PBEsol on HSE06 geometries predicts that S on As's site next to a vacancy of Ga in zinc-blende GaAs (F-43m) (charge -1, spin 1/2, about Cs symmetry, nucleus: As with 4 Ga at 2.45 to 2.47 Å, 4.16 Å from the atom with the most spin, mean of 2 alike) (remark: rough, as it's sensitive to the k-mesh) has an eQV_zz/h at the ⁷⁵As nucleus of -5.74 MHz.